Simulation summary

## the gas-phase dissociation GaCp3 → GaCp2 + Cp
r2SCAN-D4//ωB97X-D3(BJ) results
remark: not checked against measurements
bond dissociation energy at 0 K: 2.40 eV

## hydroxylated (-111) surface of monoclinic HfO2 with 2.3 terminal OH/nm² and 2.3 bridging OH/nm², band of the Hf-O stretch of OH bonded to two Hf (mixed with the antisymmetric Hf-O stretch of O bonded to four Hf; antisymmetric Hf-O stretch of O bonded to C and two Hf; one mode per cell) at the reacting site after the step O-H* + Hf(OMe)4 → O-Hf(OMe)3* + MeOH, computational cell 1.3 nm² in area
rev-vdW-DF2 results
remark: not checked against measurements; the product may have lower forms; less sure, as it couples to atoms that were held
infrared intensity (per cell, field normal to the surface): 13 km/mol

## amorphous phase of InGaZnO4 (270 K/ps quench), H atom (neighbours Zn at 1.72 Å (which has 3 O), Zn at 1.73 Å (3 O); nearest O at 2.54 and 2.77 Å) at an O vacancy holding one H (charge 0; as H on metal; the missing O was bonded to 1 In, 1 Ga and 2 Zn; nearest metals Ga at 1.8 Å, Zn at 1.9 Å, Zn at 2.2 Å, In at 2.4 Å and Zn at 3.4 Å)
LAK on r2SCAN geometries results
remark: a learned potential made the glass; it may ionize in a larger cell; this form is never the stable one in HSE06
net s spin on the atom (in its PAW sphere): 0.026 electrons

## GaN(0001) with 75 % Cl coverage relative to top-layer Ga, reaction Ga* + Cl* + H2O(g) → Ga(OH)* + HCl(g) at a top Ga atom (originally bonded to 3 N and 2 Cl), periodic surface cell, 1.05 nm² in area
RPBE//r2SCAN+rVV10 results
remark: not checked against measurements; the polar slab has an unscreened field
reaction energy of the ligand's uptake: 0.04 eV

## dissociation of adsorbed MoBr2 into adsorbed MoBr and Br on O-covered, Si-terminated tetragonal MoSi2(112) (12.1 O nm⁻²), slab area 1.24 × 10⁻¹⁴ cm² per cell
RPBE//rev-vdW-DF2 results
remark: this method puts whole depositions too far uphill; the surface itself rearranges; a bond is so stretched that an adsorbate may be little more than its pieces; the layer rearranges into a higher form than its reference, and a lower one may exist; the layer has a lower arrangement that the search missed; may include a further rebuilding of the surface
reaction energy (each species adsorbed separately): -0.77 eV

## bond cleavage in HCOOH* to yield COOH* and H* on Mo(110) with an acetylacetonate adlayer of 2.3 ligands nm⁻², 1.75 nm² cell, acac: acetylacetonate
harmonic transition-state theory on optB88-vdW//rev-vdW-DF2 results
remark: the same calculation in rev-vdW-DF2 missed its lab check on clean surfaces' barriers; the layer has a lower arrangement that the search missed; any barrier to entering the layer is left out; the saddle is mainly another motion than the bond's breaking
log10 of the reaction probability per collision from the gas (300 °C, if the layer doesn't block it): 0.0

## the fourth transition state in the aqueous cleavage of the Si-O bond of Si(OSiH3)3-OH (a cluster model of SiO2) by water (helped by NH3), 3 further explicit waters, etchant at 1 mol/L, associative path; at this point: Si-O breaks
B3LYP-D4/C-PCM results
Si-O distance (bond to the leaving group): 2.269 Å
magnitude of the imaginary frequency: 104 cm-1

## bixbyite Y2O3, substitutional nickel on the yttrium site, charge -1, spin 1, on the Y site with 6 O at a mean 2.28 Å, about S6 symmetry, nucleus: Ni with 6 O at 2.24 Å, part of the defect and with the most spin
r2SCAN on HSE06 geometries results
remark: transition-metal guests' couplings missed their lab check; much of the isotropic part may be the PAW potential's error; the orbital term is left out, and may be large
isotropic ⁶¹Ni hyperfine coupling a: 64.3 MHz

## clean, 2×1-reconstructed (001) face of silicon, band of the skeletal bend at C bonded to four Si (mixed with the motion of the slab's own bonds; symmetric Si-C stretch of C bonded to four Si; one mode per cell) at the reacting site after the step Si2H6(g) → Si2H5* + H* (at the two atoms of one dimer (bare Si and bare C)), computational cell 2.4 nm² in area
PBEsol results
remark: the product may have lower forms
harmonic wavenumber: 589 cm-1

## the gas-phase dissociative ionization e⁻ + WCl5(OSiMe3) → WCl4(OSiMe3)⁺ + Cl + 2 e⁻
ωB97M-V//ωB97X-D3(BJ) results
remark: not checked against measurements
thermochemical threshold energy at 0 K: 9.99 eV

## amorphous Ga-Zn-O with Ga:Zn = 1:1, O atom (neighbours Ga at 1.92 Å (which has 4 O), Ga at 1.92 Å (4 O), Zn at 2.04 Å (5 O), Zn at 2.08 Å (4 O)), quenched, defect-free, sample ID 3, 1 eV broadening applied, energy calibrant: measured ZnO peak
r2SCAN with half a core hole results
remark: such values missed their lab check; a learned potential made the glass
onset of the O K-edge absorption (where the cross-section reaches 0.25 Mb): 533.23 eV
centroid of the O K-edge absorption (over 528 to 548 eV): 539.04 eV
peak energy of the O K-edge absorption (the only peak): 537.9 eV

## bare monoclinic ZrO2(001) substrate, ordered monolayer of the carboxylic acid C11H5F17O2 (R-COOH → RCOO* + H*, R = 1H,1H,2H,2H-perfluorodecyl, H* on a surface anion)
rev-vdW-DF2 results
remark: this kind of calculation missed its lab check; at one density or more, includes a rearrangement of the surface
packing density with the lowest energy per molecule (out of 1.86, 2.48 and 3.73): 1.86 molecules/nm²

## I adatom on Si-terminated Mo5Si3(110)
r2SCAN+rVV10//rev-vdW-DF2 results
remark: the same calculation in rev-vdW-DF2 missed its lab check
adsorption energy (negative if bound): -3.14 eV
formation energy (against HI(g) and H2(g)): -2.05 eV

## gaseous SeMe(NCO), name: (isocyanato)(methyl)selenium
ωB97M-V//ωB97X-D3(BJ) results
Se 4p share of the extra electron's orbital in the relaxed anion: 49 %
N 2p share of the extra electron's orbital in the relaxed anion: 27 %
O 2p share of the extra electron's orbital in the relaxed anion: 14 %
C 2p share of the extra electron's orbital in the relaxed anion: 6 %
root-mean-square radius of the extra electron's orbital in the relaxed anion: 2.1 Å

## hydroxylated rutile SnO2 (110) surface with terminal and bridging OH densities of 4.7 and 4.7 nm⁻² respectively, reaction O-Sn(NMe2)3* + O3 → O-Sn(NMe2)2(NMeCH2-OOOH)* (oxidant's insertion; following O-H* + Sn(NMe2)4 → O-Sn(NMe2)3* + HNMe2; the grafted Sn is bonded to one O and one OH of the surface), slab model with a 1.29 nm² lateral cell
transition-state theory on RPBE//r2SCAN+rVV10 results
remark: not checked against measurements; one determinant describes ozone poorly; sensitive to the slab's thickness; the starting surface has a lower form
log10 of the rate constant of crossing the barrier in s⁻¹ (from an intermediate, 100 °C): 4.3
log10 of the rate constant of crossing the barrier in s⁻¹ (from an intermediate, 200 °C): 5.8
log10 of the rate constant of crossing the barrier in s⁻¹ (from an intermediate, 300 °C): 6.8
log10 of the rate constant of crossing the barrier in s⁻¹ (from an intermediate, 400 °C): 7.5

## 4H-SiC, nitrogen interstitial defect neighboring substitutional sulfur on the carbon site, charge-state-specific ground-state geometry
HSE06 results
remark: it may have changed its form; not checked against measurements
transition level above the valence band top at -2% biaxial strain in the (001) plane (+1/-1): 2.649 eV

## ferroelectric LiTaO3 in R3c, Ag on Li's site
DD-RSH-CAM results
distance from the Ag atom to its nearest neighbour, O (charge +1): 2.12 Å
displacement of the Ag atom from the lattice site (charge +1): 0.03 Å
distance from the Ag atom to its nearest neighbour, O (charge 0): 2.20 Å
displacement of the Ag atom from the lattice site (charge 0): 0.46 Å

## amorphous Ga-Zn-O with Ga:Zn = 1:2, O atom (neighbours Ga at 1.83 Å (which has 3 O), Ga at 1.88 Å (4 O), Zn at 1.96 Å (4 O); 3.01 Å from the defect) at an O vacancy holding one H (charge 0; as H on metal; the missing O was bonded to 2 Ga and 1 Zn; nearest metals Zn at 1.7 Å, Ga at 2.1 Å, Ga at 2.1 Å, Ga at 3.4 Å and Zn at 3.4 Å)
LAK on r2SCAN geometries results
remark: a learned potential made the glass; it may ionize in a larger cell; this form is never the stable one in HSE06
net s spin on the atom (in its PAW sphere): 0.007 electrons
net p spin on the atom (in its PAW sphere): 0.042 electrons

## bare (111)-oriented silver surface, N atom (in H3N2; bonded to H and N, and to 2 Ag of the surface) of the adsorbed product of the step N2H4 → NHNH2* + H* (N2H4 dissociates at a bond to H), adsorbed at a surface density of 0.87 × 10¹⁴ per cm²
r2SCAN ΔSCF on r2SCAN+rVV10 geometries results
remark: the product may have lower forms
core-level N 1s binding energy (from the Fermi level, calibrated to one measured line): 397.92 eV

## adsorbed H2 on bare Pd(111), adsorbed without dissociation, 0.95/nm²
RPBE results
remark: at best metastable, as a reacted form is lower in r2SCAN+rVV10
shortest bond from adsorbate H to surface Pd: 1.78 Å

## Si vacancy with added H near the interface of nitrided SiO2 on 4H-SiC(11-20), depth 2.2 Å in 4H-SiC, interface 1
TASK results
remark: one site in one model; the passivant doesn't stay bonded at the defect; the defect moves or rebonds away from this site; includes a wider rearrangement of the stack; its depth differs with its charge; a broken-symmetry spin state; the same calculation in HSE06 missed its lab check
transition level above valence band of 4H-SiC (+2/0): 0.29 eV

## the reaction Si2H6* → SiH3SiH2* + H* on Co/Si-terminated CoSi(100) precovered with 1.9 (Cp) per nm², 1.56 nm² cell
harmonic transition-state theory on r2SCAN+rVV10//rev-vdW-DF2 results
remark: the same calculation in rev-vdW-DF2 missed its lab check on clean surfaces' barriers; the slab's lower magnetic state isn't used
log10 of the backward rate constant in s⁻¹ (300 °C, per site at unit coverages): 6.8
log10 of the reaction probability per collision from the gas (300 °C, if the layer doesn't block it): 0.0

## one Cl2 molecule on suspended graphene with a pore of one removed hexagon (six atoms), chemisorbed in dissociated form
r2SCAN+rVV10 results
remark: one such state, which may not be the lowest
net spin moment: 0.00 μB
size of the largest atomic moment that opposes the main one (in its PAW sphere): 0.55 μB
size of the largest atomic moment (in its PAW sphere): 0.55 μB

## sinoite (Si2N2O), substitutional germanium on the silicon site, total magnetic moment 1 μB for q = -1 and 0 μB for q = -2
HSE06 results
remark: one charge is never the lowest (negative U); it has rearranged away from the named sites; the same atoms are lower as another defect
mass-weighted displacement ΔQ between the charge states (-1/-2): 10.41 amu^½ Å
largest displacement of an atom between the charge states (-1/-2): 1.14 Å